First-principles data

the gas-phase reaction PbH3 → PbH2 + H by PBE0-D3(BJ) -> d(Pb-H) to the leaving ligand in the reactant 1.775 angstrom, total Mayer-Wiberg bond order to the leaving ligand 0.95, relaxed force constant of the bond that breaks 178 N/m, q_Bader(LG), reactant (LG = leaving group) -0.25 e, electronic dissociation energy with fragments kept at their geometries in the reactant 173 kJ/mol